First-principles data

C substituting for Si at the coincidence interface of tetragonal MoSi2(110) with Si-terminated 3C-SiC(111), interfacial solute density of one atom per 0.71 nm², 4:9 surface cells in coincidence at 0.1°, SiC side strained by -2% and -2.3% by RPBE (remark: the same calculation in r2SCAN missed its lab check; an idealized interface, with no sites tried inside the SiC; a lower, rearranged form isn't counted) -> Rice-Wang change in the work of separation per solute atom (negative if embrittling) (solute on the MoSi2 fracture surface) 0.10 eV
Ag substituting for Al at the Σ5 (210)[001] symmetric tilt grain boundary in L1_2-Al3Sc, 1 solute atom per 1.12 nm² by r2SCAN (remark: not checked against measurements) -> Rice-Wang change in the work of separation per solute atom (negative if embrittling) (solute left where the cleavage finds it) 0.73 eV, change in the work of separation per area (solute left where the cleavage finds it) 0.10 J/m², free-surface segregation energy from a substitutional site in bulk Al3Sc (negative if bound) (solute left where the cleavage finds it) 0.14 eV
Mn at the Σ11 (113)[1-10] symmetric tilt grain boundary in fcc Cu, one solute atom per 0.85 nm² by PBEsol (remark: only its sign in r2SCAN was checked against measurements) -> Rice-Wang change in the work of separation per solute atom (negative if embrittling) (solute at its most stable site on either fracture surface) 0.17 eV
P at the Σ13 (510) symmetric tilt grain boundary about [001] in bcc Mo, 1 solute atom per 0.76 nm² by r2SCAN (remark: only its sign was checked against measurements) -> Rice-Wang change in the work of separation per solute atom (negative if embrittling) (solute at its most stable site on either fracture surface) -0.98 eV, change in the work of separation per area (solute at its most stable site on either fracture surface) -0.21 J/m²
Si at the coincidence interface of Cu(111) with Si-terminated 3C-SiC(111), interfacial solute density of one atom per 0.72 nm², 13:9 surface cells in coincidence at 13.9°, SiC side strained by -1.4% and -1.4% by PBEsol (remark: the same calculation in r2SCAN missed its lab check; an idealized interface, with no sites tried inside the SiC; the conductor would break within itself first; includes a transfer of charge that parted faces wouldn't have) -> Rice-Wang change in the work of separation per solute atom (negative if embrittling) (solute on the SiC fracture surface) -0.69 eV
MnP-type NiSi with As substituted on Si sites at the (011) twin boundary, 1 solute atom per 0.66 nm² by PBEsol (remark: not checked against measurements) -> Rice-Wang change in the work of separation per solute atom (negative if embrittling) (solute at its most stable site on either fracture surface) -1.26 eV
Ti at the coincidence interface of Mo(110) with Ru(0001), one solute atom per 1.05 nm², matched at 15:16 surface cells, rotated by 24.7°, Ru strained by 3% and 0.9% by r2SCAN (remark: this method missed its lab check; an idealized interface, with no sites tried inside the Ru) -> Rice-Wang change in the work of separation per solute atom (negative if embrittling) (solute on the Ru fracture surface) 0.17 eV, change in the work of separation per area (solute on the Ru fracture surface) 0.03 J/m²
Ag-doped Σ11 (113)[1-10] symmetric tilt grain boundary in fcc Rh, 1 solute atom per 0.84 nm² by r2SCAN (remark: only its sign was checked against measurements) -> Rice-Wang change in the work of separation per solute atom (negative if embrittling) (solute at its most stable site on either fracture surface) -1.06 eV, change in the work of separation per area (solute at its most stable site on either fracture surface) -0.20 J/m²
aluminum impurity at the (10-13)[1-210] symmetric tilt boundary in hexagonal close-packed ruthenium, 1 solute atom per 0.67 nm² by r2SCAN (remark: only its sign was checked against measurements; the host has moments that may be an artifact) -> Rice-Wang change in the work of separation per solute atom (negative if embrittling) (solute at its most stable site on either fracture surface) -0.74 eV, change in the work of separation per area (solute at its most stable site on either fracture surface) -0.18 J/m²
Zn on the Al site at the (101)[010] symmetric tilt grain boundary in θ-CuAl2, 1 solute atom per 0.92 nm² by PBEsol (remark: not checked against measurements; a lower structure of the clean boundary exists) -> Rice-Wang change in the work of separation per solute atom (negative if embrittling) (solute at its most stable site on either fracture surface) 0.08 eV
Ti_Al at the Σ5 (310)[001] STGB of CsCl-type NiAl, 1 solute atom per 0.78 nm² by PBEsol (remark: not checked against measurements) -> Rice-Wang change in the work of separation per solute atom (negative if embrittling) (solute at its most stable site on either fracture surface) 0.08 eV
Mg substituting for Mo at the (112)[1-10] symmetric tilt grain boundary in C11b MoSi2, one solute atom per 0.82 nm² by r2SCAN (remark: not checked against measurements) -> Rice-Wang change in the work of separation per solute atom (negative if embrittling) (solute at its most stable site on either fracture surface) -1.76 eV, change in the work of separation per area (solute at its most stable site on either fracture surface) -0.34 J/m², free-surface segregation energy from a substitutional site in bulk MoSi2 (negative if bound) (solute at its most stable site on either fracture surface) -3.18 eV
P substituting for Mo at the coincidence interface of tetragonal MoSi2(110) with Ti-terminated TiN(111), one solute atom per 0.71 nm², matched at 4:9 surface cells, rotated by 0.1°, TiN strained by 0.9% and 0.6% by PBEsol (remark: the same calculation in r2SCAN missed its lab check; an idealized interface, with no sites tried inside the TiN; the conductor would break within itself first) -> Rice-Wang change in the work of separation per solute atom (negative if embrittling) (solute on the MoSi2 fracture surface) -0.58 eV
Si at the coincidence-site-lattice interface Rh(111)/bcc Ta(110), one solute per 0.75 nm² of interface, lattice-matched at 6:5 surface cells with a 19.5° twist, mismatch strain of -0.4% and -2.4% taken up by Ta by PBEsol (remark: the same calculation in r2SCAN missed its lab check; an idealized interface, with no sites tried inside the Ta; the conductor would break within itself first) -> Rice-Wang change in the work of separation per solute atom (negative if embrittling) (solute on the Rh fracture surface) -0.47 eV
S at the Mo/TiN coincidence phase boundary, (110) plane of Mo against the Ti-terminated (111) plane of TiN, interfacial solute density of one atom per 0.98 nm², 14:13 surface cells in coincidence at 0.8°, TiN side strained by 0.2% and -2.7% by RPBE (remark: the same calculation in r2SCAN missed its lab check; an idealized interface, with no sites tried inside the TiN) -> Rice-Wang change in the work of separation per solute atom (negative if embrittling) (solute on the TiN fracture surface) -3.56 eV
tantalum at the coincidence-lattice interface of molybdenum (110) with the nitrogen-terminated (0001) face of WC-type TaN, interfacial solute density of one atom per 1.05 nm², 15:14 surface cells in coincidence at 0.4°, TaN side strained by 1.4% and -0.7% by r2SCAN (remark: this method missed its lab check; an idealized interface, with no sites tried inside the TaN; the fracture surfaces are metastable) -> Rice-Wang change in the work of separation per solute atom (negative if embrittling) (solute on the Mo fracture surface) 0.54 eV, change in the work of separation per area (solute on the Mo fracture surface) 0.08 J/m²